DFT results

reduced-density amorphous InGaZnO4 (ρ = 5.53 g cm⁻³), In atom (with a share of the trapped electrons; neighbours O at 2.13, 2.18, 2.24 and 2.26 Å; nearest metal In at 2.81 Å; 3.74 Å from the defect) at interstitial H (charge -1; as a hydroxyl; nearest metals Zn at 2.3 Å, In at 2.5 Å, In at 2.6 Å, In at 3.0 Å and Ga at 3.5 Å) by HSE06 ΔSCF on r2SCAN geometries (remark: not checked against measurements; a learned potential made the glass; metals trap two of the electrons, and in HSE06 such forms are almost never as stable as charge +1; includes a lasting rearrangement of the glass; without the cell's charged background, about 0.2 eV higher per unit of positive charge) -> core-electron binding energy shift ΔCEBE of In 3d from the In mean in the defect-free film -0.44 eV
gaseous Zn(OSiH3), name: (siloxo)zinc by PBE0-D3(BJ)//ωB97X-D3(BJ) (remark: not checked against measurements) -> vertical ionization energy 8.96 eV, electron affinity at the fixed neutral geometry 1.78 eV, adiabatic electron affinity 2.04 eV, anion vertical detachment energy 2.41 eV
bare Cu(111) versus AlN(0001), with NH2 on three in four of the top Al atoms and NH3 on the rest, initial uptake of HfCl4 after the inhibitor butylphosphonic acid (100 Pa; a layer with a one-molecule gap in each cell wherever it stays), under 10 Pa of precursor by transition-state theory on optB88-vdW//r2SCAN+rVV10 (no better than guessing on published processes) (remark: r2SCAN+rVV10 missed its lab check on sticking probabilities; first steps on ideal surfaces, not a film's selectivity; this approach missed its lab check on selectivity; uptake on Cu(111) is rough) -> orders of magnitude by which uptake on Cu(111) is faster than on AlN at 150 °C -10.3, orders of magnitude by which uptake on Cu(111) is faster than on AlN at 250 °C -8.9, orders of magnitude by which uptake on Cu(111) is faster than on AlN at 350 °C -7.5
Si (elemental silicon), complex of a substitutional Ge dopant and O at an interstitial site, charge 0, atom: Si with 1 O at 1.61 Å, 2 Si at 2.32 Å and 1 Ge at 2.37 Å, 1.6 Å from the defect by r2SCAN ΔSCF (remark: such values missed their lab check; one k-point can split like atoms by about 0.3 eV; the frozen core may make Si's shifts 10 to 20% too large) -> ΔE_B(Si 2p) relative to the perfect crystal 0.60 eV, Si 2p initial-state CLS vs. defect-free bulk 0.31 eV, ΔE_B(Si 2p) due to final-state effects (vs. the pristine host) 0.29 eV